{"formula": "Mn3Ni", "sg": "Pm-3m, #221", "xc": "LAK", "remark": "doubtful: a missing or small moment may come from starting with too little spin, or none", "formation energy [eV atom⁻¹]": 0.9}
{"formula": "RbCsS", "sg": "F-43m, #216", "xc": "DFT-PBEsol", "lowest Γ-point phonon frequency excluding acoustic modes (imaginary reported as negative) [cm^-1]": 71.06, "average ε∞": 3.456, "directionally averaged long-wavelength refractive index": 1.859, "signed birefringence (nε − nω)": 0.000}
{"formula": "ordered In0.25Ga0.75Sb", "sg": "R3m, #160", "xc": "rSCAN", "remark": "doubtful: it includes the strain energy of another functional's geometry", "formation energy [eV atom⁻¹]": -0.2}
{"formula": "Pb5ZnSe2Te4", "sg": "P3m1, #156", "xc": "r²SCAN+SOC", "conduction-band effective mass [mₑ]": 0.48}
{"formula": "tetragonal germanium dioxide", "case": "uniaxial strain ∥ [001]: +1.6%, transverse dimensions constant", "xc": "DFT-PBEsol", "strain energy per atom [meV atom⁻¹]": 3.784, "uniaxial stress σ (positive in tension) [GPa]": 8.035}
{"formula": "Ta7Pt", "sg": "I4/mmm", "case": "-1.5% uniaxial strain along [100], other dimensions held", "xc": "EAM (force field)", "lowest Γ-point phonon frequency excluding acoustic modes (imaginary reported as negative) [cm^-1]": 81.72}
{"formula": "LaAgSe2", "sg": "P2/m, #10", "xc": "DFT-PBEsol", "directional harmonic mean hole mass ⟨1/mh*⟩⁻¹ [mₑ]": 0.452, "shear modulus (VRH average) [GPa]": 16.52, "Hill Young's modulus EH [GPa]": 44.49, "Poisson's ratio νH in the Hill approximation": 0.347, "speed of sound (longitudinal, polycrystalline) [km s⁻¹]": 3.396}
{"formula": "CaScCu2Si2", "sg": "P-3m1, #164", "case": "in the unit cell of CaScCu2Ge2", "xc": "DFT-PBEsol", "lowest Γ-point phonon frequency excluding acoustic modes (imaginary reported as negative) [cm^-1]": 94.11}
{"formula": "MgCrH6", "sg": "R-3, #148", "xc": "DFT-HSE06", "net magnetic moment μ [μB/atom]": 0.3}
{"formula": "Mg5AsP7", "sg": "Cm, #8", "xc": "DFT-r2SCAN", "remark": "doubtful", "average ε∞": 10.75, "directionally averaged long-wavelength refractive index": 3.279}
{"formula": "rhombohedral LaCuO3", "case": "+2.4% uniaxial deformation along [11-20]", "xc": "DFT-r2SCAN", "remark": "doubtful: two programs disagree under PBEsol", "unit-cell parameter c [Å]": 13.18, "maximum distance from La to its first-shell neighbors [Å]": 2.880, "expt.": "unstrained LaCuO3 (trigonal, R-3c): a = 5.499, c = 13.217 Å"}
{"formula": "KCaCoH6", "sg": "F-43m, #216", "xc": "DFT-PBEsol", "shear modulus (VRH average) [GPa]": 21.37, "Hill Young's modulus EH [GPa]": 54.67, "C11 [GPa]": 76.99, "C12 [GPa]": 23.39, "C44 [GPa]": 18.36}